First-principles data

polar orthorhombic (Pca21) ZrO2, (011) film at -3% biaxial strain, uniform polarization reversal with the polar and spacer layers swapping roles / LDA (remark: not checked against measurements) / ferroelectric switching barrier: 22.1 meV per formula unit / P_sp (half the switching charge along c): 60.8 μC/cm2
free-standing rhombohedral (R3) HfO2(111) slab with 5 cation layers, indexed on a 5.1 × 5.1 × 5.1 Å cell, with 1 HF taken up on each face per 44 Å² cell, faces named by its polarization as cut / r2SCAN+rVV10 (remark: not checked against measurements; the film left that phase as it relaxed, and what it became depends on the search) / cation interlayer distance d_1,2, counted from the positive polar face: 2.947 Å / cation interlayer distance d_2,3, counted from the positive polar face: 2.966 Å / cation interlayer distance d_3,4, counted from the positive polar face: 2.966 Å / cation interlayer distance d_4,5, counted from the positive polar face: 2.946 Å
crystalline BP (F-43m) containing 3.12 Se_P impurities per hundred P sites (1.3×10²¹ cm⁻³), periodic array of neutral dopants, at the undoped r2SCAN lattice, no spin-orbit coupling / TASK on r2SCAN geometries (remark: not checked against measurements) / rigid-band Fermi level above the CBM of the pristine host at the same electron density: 0.318 eV / DOS(E_F) of the pristine host under equivalent rigid-band electron doping: 6.4e+21 per eV per cm³
reaction Ir(EtCp)(chd)* → Ir(cyclo[CH2CHCHCHCHCH])(EtCp)* + H* on Ir(211) precovered with 1.6 (EtCp) per nm², 1.82 nm² cell, chd: 1,3-cyclohexadiene / optB88-vdW//rev-vdW-DF2 (remark: the same calculation in rev-vdW-DF2 missed its lab check on clean surfaces' barriers) / transition-state energy relative to the gas-phase reactant: -2.48 eV
amorphous Ga-Zn oxide (Ga:Zn = 2:1), Ga atom (bonded to 4 O; 2.62 Å from the defect) at interstitial H (charge +1; as a hydroxyl; nearest metals Ga at 2.4 Å, Ga at 2.5 Å, Zn at 2.5 Å, Ga at 2.6 Å and Ga at 3.4 Å) / r²SCAN (remark: such values missed their lab check; a learned potential made the glass; includes a lasting rearrangement of the glass) / C_Q(⁷¹Ga): -19.4 MHz / η (EFG): 0.89
α-quartz SiO2, vacancy–H defect pair (Va_Si–H_i), net spin 1 μB at charge -2 and 0 μB at charge -3, in a metastable form at charge -3 / DD-r2SCAN (remark: one charge is never the lowest (negative U); an unsure charge correction; one vibration describes it poorly; such values missed their lab check) / Huang–Rhys factor in charge state -2, starting from the geometry of charge state -3: 40 / effective phonon frequency ħΩ for charge state -2 in the -2/-3 configuration coordinate diagram: 43 meV / Huang–Rhys factor in charge state -3, starting from the geometry of charge state -2: 110 / effective phonon frequency ħΩ for charge state -3 in the -2/-3 configuration coordinate diagram: 22 meV
elementary step AlCl4* → AlCl3* + Cl* on D0₂₃-type ZrAl3(110) with Al termination / harmonic transition-state theory on RPBE//rev-vdW-DF2 (remark: no saddle was found on the path) / log10(k_f/s⁻¹) at 200 °C: 13.0 / log10(k_f/s⁻¹) at 300 °C: 13.1 / log10(k_f/s⁻¹) at 400 °C: 13.1 / log10 of the reverse reaction rate per site in s⁻¹ at unit coverages and 300 °C: 7.7
monoclinic ZnGaInO4 (P2/m), Mg–N defect pair (Mg_Zn–N_O), with its cations ordered, on the O site with 2 Ga + 2 Zn neighbours at a mean 2.03 Å, net spin 1 μB at charge 0 and 0 μB at charge -1 / HSE06 + one-dimensional multiphonon theory (remark: the pair isn't bound at some charges; such values missed their lab check badly, and real capture can be far faster) / σ_n (direct multiphonon, 300 K, q = 0): 1.7e-15 cm² / σ_n (direct multiphonon, 150 K, q = 0): 2.5e-15 cm² / σ_n (direct multiphonon, 450 K, q = 0): 1.3e-15 cm² / C_n (300 K, direct multiphonon capture, defect charge q = 0 before capture): 3.9e-08 cm³/s / activation energy of the electron capture cross-section near 300 K, charge state 0: -0.02 eV
cubic BN (F-43m), W-for-B substitution, charge +1, 2 unpaired electrons / PBEsol (partly with r2SCAN force constants) + T-matrix (remark: not checked against measurements; the defect's scattering is probably a little low; a charged defect's resonance can depend on the cell's size; leaves out scattering by the defect's spin or reorientation; from a small supercell, whose images affect the defect strongly) / lowest resonance frequency in phonon scattering from the phase shifts, including broad resonances: 3.2 THz
amorphous In-Ga oxide (In:Ga = 1:1), Ga atom (bonded to 4 O; 2.35 Å from the defect) at an O vacancy (charge +2; the missing O was bonded to 1 In and 2 Ga; nearest metals Ga at 2.1 Å, In at 2.3 Å, Ga at 2.4 Å, Ga at 3.0 Å and In at 3.5 Å) / r²SCAN (remark: such values missed their lab check; a learned potential made the glass) / C_Q(⁷¹Ga): 12.6 MHz / η (EFG): 0.80
cubic ZnSe (F-43m), in tension along [111], other stresses relaxed / r²SCAN / tensile modulus at low strain: 102 GPa
gas-phase abstraction Mo(PhMe)2 + H → Mo(cyclo[C(CH2)CHCHCHCHCH])(PhMe) + H2 / ωB97X-D3(BJ) / S(products) − S(reactants) at 298 K and 1 bar: 34.9 J/(mol K) / ZPE correction to ΔH_rxn: -6.5 kJ mol⁻¹